DFT results

Crystal, Symmetry, Theory, ε_s
CK4N4Si, "C2/m, no. 12", r²SCAN, 7.3